Within DFT (LDA), monoclinic InGa4Al (No. 12) (remark: doubtful) is found to have a density of states within about 0.2 eV of the Fermi energy of 0.393 states/eV per atom.
Within HISS, a (11-20)-oriented surface of rhombohedral SrLa2P (No. 160) (6.1 Å slab) is found to have a density of states within about 0.2 eV of the Fermi energy of 1.062 states/eV per atom.
ScNiSn (P-62m) was studied in DFT-HSE06, where its density of states within about 0.2 eV of the Fermi energy equals 0.264 states/eV per atom.
An ultrathin sheet of monoclinic SnTiNb2S8 (No. 8) (1 ML) was studied in HSE12, where its density of states within about 0.2 eV of the Fermi energy equals 0.213 states/eV per atom.
Within DFT-HSE06, a (100)-oriented slab of ZrAu2 (about 7 Å thick, with copper in place of the outermost gold) is found to have a density of states within about 0.2 eV of the Fermi energy of 0.378 states/eV per atom, a spin polarization ratio near the Fermi energy of 45.29 % and a maximum atom-resolved spin moment of 0.597 μB.
A (110)-oriented surface of tetragonal HfIr5Al4 (No. 123) (6.3 Å slab) was studied in DFT-PBEsol, where its density of states within about 0.2 eV of the Fermi energy equals 0.627 states/eV per atom.
A (101)-oriented surface of tetragonal NbPt3Al2 (No. 123) (13.7 Å slab) was studied in DFT-PBEsol, where its density of states within about 0.2 eV of the Fermi energy equals 0.558 states/eV per atom.
Within HISS, tetragonal Ba8Ca (No. 139) is found to have a density of states within about 0.2 eV of the Fermi energy of 1.138 states/eV per atom.
The (010) surface of PdAu2Sn4 (C2/m) (10.4 Å film) was studied in DFT-PBEsol, where its density of states within about 0.2 eV of the Fermi energy equals 0.427 states/eV per atom.
Within vdW-DF-C09, a (100)-oriented surface of tetragonal Rh4Ni3Ge (No. 139) (7.6 Å slab) is found to have a density of states within about 0.2 eV of the Fermi energy of 1.635 states/eV per atom, a spin polarization ratio near the Fermi energy of -14.93 % and a maximum atom-resolved spin moment of 0.425 μB.
Within DFT-PBEsol, the (001) surface of Zr8Si (I4/mmm) (4.2 Å film) is found to have a density of states within about 0.2 eV of the Fermi energy of 1.231 states/eV per atom.
A (11-20)-oriented surface of hexagonal Ti4AlSiC2 (No. 187) (6.1 Å slab) was studied in DFT-PBEsol, where its density of states within about 0.2 eV of the Fermi energy equals 0.692 states/eV per atom.
A (10-10)-oriented surface of hexagonal Mg2MnNi3 (No. 194) (12.7 Å slab) was studied in DFT-PBEsol, where its density of states within about 0.2 eV of the Fermi energy equals 0.708 states/eV per atom, its spin polarization ratio near the Fermi energy equals 9.44 % and its maximum atom-resolved spin moment equals 2.951 μB.
Within DFT-r2SCAN, a (010)-oriented slab of ZrRuIn (approximately 12 Å in thickness, {001}-oriented in the parent tetragonal frame, cadmium in place of the outermost indium) is found to have a density of states within about 0.2 eV of the Fermi energy of 0.744 states/eV per atom.
YSc2Pd4Zn (R-3m) was studied in HISS, where its density of states within about 0.2 eV of the Fermi energy equals 0.543 states/eV per atom.
Within DFT-r2SCAN, orthorhombic Ni5SnAs2 (No. 71) is found to have a density of states within about 0.2 eV of the Fermi energy of 0.637 states/eV per atom.